First-principles data

* In$_{3}$ZnBa$_{2}$ (Cm): r2SCAN meta-GGA superconducting T$_{c}$ for a Coulomb pseudopotential of 0.10 0.65 K, superconducting T$_{c}$ for a Coulomb pseudopotential of 0.16 0.13 K
* Au$_{4}$ZrMg$_{2}$Y (P4/mmm): r2SCAN meta-GGA superconducting T$_{c}$ for a Coulomb pseudopotential of 0.10 2.3 K, superconducting T$_{c}$ for a Coulomb pseudopotential of 0.16 1.2 K
* InIrRuHf (F-43m): r2SCAN meta-GGA superconducting T$_{c}$ for a Coulomb pseudopotential of 0.10 0.00 K, superconducting T$_{c}$ for a Coulomb pseudopotential of 0.16 0.00 K
* Al$_{4}$Ru$_{3}$Ni (Pmmm): r2SCAN meta-GGA superconducting T$_{c}$ for a Coulomb pseudopotential of 0.10 0.00 K, superconducting T$_{c}$ for a Coulomb pseudopotential of 0.16 0.00 K
* Hf$_{2}$C (Fd-3m): r2SCAN meta-GGA superconducting T$_{c}$ for a Coulomb pseudopotential of 0.10 0.00 K, superconducting T$_{c}$ for a Coulomb pseudopotential of 0.16 0.00 K
* PtBiSe (P2$_{1}$3): r2SCAN meta-GGA superconducting T$_{c}$ for a Coulomb pseudopotential of 0.10 1.1 K, superconducting T$_{c}$ for a Coulomb pseudopotential of 0.16 0.27 K
* PdNiSi$_{2}$ (P2$_{1}$/m): r2SCAN meta-GGA superconducting T$_{c}$ for a Coulomb pseudopotential of 0.10 0.24 K, superconducting T$_{c}$ for a Coulomb pseudopotential of 0.16 0.00 K
* InCuPt$_{2}$ (P4/mmm): r2SCAN meta-GGA superconducting T$_{c}$ for a Coulomb pseudopotential of 0.10 0.00 K, superconducting T$_{c}$ for a Coulomb pseudopotential of 0.16 0.00 K
* Ga$_{7}$Pd$_{3}$ (Im-3m): r2SCAN meta-GGA superconducting T$_{c}$ for a Coulomb pseudopotential of 0.10 0.39 K, superconducting T$_{c}$ for a Coulomb pseudopotential of 0.16 0.00 K
* Ta$_{3}$B$_{4}$ (Immm): r2SCAN meta-GGA superconducting T$_{c}$ for a Coulomb pseudopotential of 0.10 0.81 K, superconducting T$_{c}$ for a Coulomb pseudopotential of 0.16 0.00 K
* B1 ThC: r2SCAN meta-GGA superconducting T$_{c}$ for a Coulomb pseudopotential of 0.10 8.1 K, superconducting T$_{c}$ for a Coulomb pseudopotential of 0.16 4.1 K
* CuHfSiAs (P4/nmm): PBEsol + spin-orbit coupling superconducting T$_{c}$ for a Coulomb pseudopotential of 0.10 0.00 K, superconducting T$_{c}$ for a Coulomb pseudopotential of 0.16 0.00 K
* VWMo (I4mm): PBEsol + spin-orbit coupling superconducting T$_{c}$ for a Coulomb pseudopotential of 0.10 0.00 K, superconducting T$_{c}$ for a Coulomb pseudopotential of 0.16 0.00 K
* HfSn2 (P6222): r2SCAN meta-GGA superconducting T$_{c}$ for a Coulomb pseudopotential of 0.10 0.26 K, superconducting T$_{c}$ for a Coulomb pseudopotential of 0.16 0.00 K
* milotaite (PdSbSe): PBEsol + spin-orbit coupling superconducting T$_{c}$ for a Coulomb pseudopotential of 0.10 0.32 K, superconducting T$_{c}$ for a Coulomb pseudopotential of 0.16 0.00 K
* PdNi$_{2}$Sb$_{6}$ (P-31m): PBEsol + spin-orbit coupling superconducting T$_{c}$ for a Coulomb pseudopotential of 0.10 0.00 K, superconducting T$_{c}$ for a Coulomb pseudopotential of 0.16 0.00 K
* RuSc$_{2}$Si$_{2}$ (C2/m): r2SCAN meta-GGA superconducting T$_{c}$ for a Coulomb pseudopotential of 0.10 1.2 K, superconducting T$_{c}$ for a Coulomb pseudopotential of 0.16 0.20 K
* Cd$_{2}$Au$_{4}$Ca (I4/mmm): PBEsol + spin-orbit coupling superconducting T$_{c}$ for a Coulomb pseudopotential of 0.10 0.00 K, superconducting T$_{c}$ for a Coulomb pseudopotential of 0.16 0.00 K
* In$_{2}$Ni$_{3}$S$_{2}$ (R-3m): r2SCAN meta-GGA superconducting T$_{c}$ for a Coulomb pseudopotential of 0.10 0.00 K, superconducting T$_{c}$ for a Coulomb pseudopotential of 0.16 0.00 K
* AgSr (Pnma): r2SCAN meta-GGA superconducting T$_{c}$ for a Coulomb pseudopotential of 0.10 0.00 K, superconducting T$_{c}$ for a Coulomb pseudopotential of 0.16 0.00 K
* Zn$_{3}$PdRh$_{2}$Zr$_{3}$ (P-62m): r2SCAN meta-GGA superconducting T$_{c}$ for a Coulomb pseudopotential of 0.10 4.6 K, superconducting T$_{c}$ for a Coulomb pseudopotential of 0.16 2.4 K
* CuZrSi$_{2}$ (P4/nmm): r2SCAN meta-GGA superconducting T$_{c}$ for a Coulomb pseudopotential of 0.10 0.81 K, superconducting T$_{c}$ for a Coulomb pseudopotential of 0.16 0.00 K
* Y$_{4}$CN (Imma): r2SCAN meta-GGA superconducting T$_{c}$ for a Coulomb pseudopotential of 0.10 0.11 K, superconducting T$_{c}$ for a Coulomb pseudopotential of 0.16 0.00 K
* Pd$_{3}$Zr$_{3}$Mg$_{2}$ (P6$_{3}$/mcm): r2SCAN meta-GGA superconducting T$_{c}$ for a Coulomb pseudopotential of 0.10 9.8 K, superconducting T$_{c}$ for a Coulomb pseudopotential of 0.16 6.6 K